Cs$_{2}$TlCrF$_{6}$ (space group Fm$\bar{3}$m)
functional: MACE-MPA-0 (machine-learned potential)
volume: 21.1 Å³/atom